Simulation summary

Within DFT (r2SCAN), the (100) facet of ordered CdS0.2Te0.8 (I-4m2, no. 119) (6.8 Å film) is found to have a calculated direct band gap of 1.539 eV. Within vdW-DF3-opt1, HgO (P3221) is found to have a calculated largest spacing between adjacent energy levels near the Fermi level of 1.516 eV and a calculated energy of the lowest unoccupied state relative to the highest occupied state of 1.516 eV. Experimentally, HgO (montroydite, Pnma) has a band gap of 1.9 eV. A neutral carbon vacancy defect (next to 6 Zr) in HfZrCTe (P-3m1, no. 164) (32-atom cell, from the pure elements) was studied in SevenNet-0 (machine-learned potential), where its E_f equals 2.16 eV. The (11-20) facet of BeZn2SeTe2 (P3m1, no. 156) (6.1 Å film) was studied in BEEF-vdW, where its calculated direct band gap equals 2.040 eV. Ru substituting for Fe in FeRhNi6 (P4/mmm) (1 in 4) was studied in vdW-DF2, where its density of states N(E) averaged over approximately EF ± 0.4 eV equals 1.487 states/eV per atom, its spin polarisation near the Fermi level equals -30.81 %, its M_tot per cell equals 23.58 μ_B and its maximum local spin moment equals 2.751 μ_B. Within r2SCAN+D3(BJ)-ATM, a ruthenium substitutional on copper in Cu2HgSnTe4 (I-42m, no. 121) (1 in 8) is found to have a calculated energy of the lowest unoccupied state relative to the highest occupied state of 0.000 eV. Within DFT-PBEsol, ordered ZnS0.5Se0.5 (Pmc21, no. 26) is found to have an a-axis lattice constant of 3.881 Å, a unit cell dimension b of 6.723 Å, a cell parameter along the c axis of 6.373 Å, a ρ of 4.830 g/cm³, a ⟨dNN⟩ of 2.352 Å and an average distance between S and its 4 nearest neighbours of 2.330 Å. MgSnPb3Se5 (Cm, no. 8) was studied in SevenNet-l3i5 (machine-learned potential), where its formation energy from the elements equals -0.65 eV atom⁻¹.